Cc Cu2SiSe3(010) on F-43m ZnSe(110); r2SCAN+rVV10 with HSE06 band edges; valence band discontinuity ΔE<sub>v</sub> (positive if higher in Cu<sub>2</sub>SiSe<sub>3</sub>) 1.07 eV; conduction band discontinuity ΔE<sub>c</sub> (positive if higher in Cu<sub>2</sub>SiSe<sub>3</sub>) 0.141 eV
CuGaSe<sub>2</sub> (101) with a TeO<sub>2</sub> (110) overlayer; r2SCAN+rVV10 with HSE06 band edges; valence band discontinuity ΔE<sub>v</sub> (positive if higher in TeO<sub>2</sub>) -1.70 eV; conduction band discontinuity ΔE<sub>c</sub> (positive if higher in TeO<sub>2</sub>) 1.06 eV